DFT results

The recoil ejection of SiCl from the surface of Si0.5Ge0.5(100)-(2×1), with one Cl on each dimer atom (kick along the outward normal to the group SiCl as a whole, which has 2 Si-Si and 1 Si-Ge bonds to the surface and whose Si lies 2.10 Å below the highest atom, 1.22 nm² cell at 0 K, one trajectory after a recoil of 8.721 eV) was studied in r2SCAN molecular dynamics, where its force on the SiCl group directed back towards the surface at 120.33 fs equals 0.56 eV/Å and its force on the SiCl group directed back towards the surface at 151.7 fs equals 0.32 eV/Å.